Q: What does DFT (r2SCAN) give for Ga1 La2 Pd5 (I4mm)?
A: The lightness in the CIE L*a*b* color space is 75, the a* (CIELAB colour) is 2, the CIE b* is 7 and the CIELAB chroma C* is 7.

Q: What does r²SCAN+U give for Br5 Li1 Np1 Tl1 (C2/c)?
A: The μ0M is 0.16 T.